Simulation summary

With transition-state theory on r2SCAN+rVV10, we obtain for the reaction O-H* + Si3H8 → O-SiH2(SiH3)* + SiH4 (first ligand exchange) on a-SiO2 surface with an areal OH density of 4.1 × 10¹⁴ cm⁻² (1.45 nm² supercell) (remark: this method missed its lab check on barriers; one patch of a glass that a learned potential made) a base-10 logarithm of the forward reaction rate (s⁻¹ per vacant site) for the gaseous reactant at 1 Torr and 100 °C of -16.2, a base-10 logarithm of the forward reaction rate (s⁻¹ per vacant site) for the gaseous reactant at 1 Torr and 200 °C of -12.8, a base-10 logarithm of the forward reaction rate (s⁻¹ per vacant site) for the gaseous reactant at 1 Torr and 300 °C of -10.6, a base-10 logarithm of the forward reaction rate (s⁻¹ per vacant site) for the gaseous reactant at 1 Torr and 400 °C of -9.0, a base-10 logarithm of the forward reaction rate constant (s⁻¹) from the adsorbed complex at 100 °C of -12.0 and a base-10 logarithm of the forward reaction rate constant (s⁻¹) from the adsorbed complex at 200 °C of -6.9.

Calculations on the reaction Ge-H* + SiH2Cl2 → Ge-SiH2Cl* + HCl (ligand exchange on a hydrogen-ended surface) on 2×1-reconstructed Ge(100) with each dimer atom terminated by one H (1.28 nm² surface cell) with transition-state theory on r2SCAN+rVV10 (remark: not checked against measurements) yield a log₁₀ of the rate of crossing the barrier from the gas, per free site, in s⁻¹, at p = 1 Torr and T = 100 °C of -16.8, a log₁₀ of the rate of crossing the barrier from the gas, per free site, in s⁻¹, at p = 1 Torr and T = 200 °C of -12.8, a log₁₀ of the rate of crossing the barrier from the gas, per free site, in s⁻¹, at p = 1 Torr and T = 300 °C of -10.2, a log₁₀ of the rate of crossing the barrier from the gas, per free site, in s⁻¹, at p = 1 Torr and T = 400 °C of -8.3, a log10 of the surface reaction rate constant in s⁻¹, starting from the adsorbed state, at 100 °C of -8.9 and a log10 of the surface reaction rate constant in s⁻¹, starting from the adsorbed state, at 200 °C of -4.3.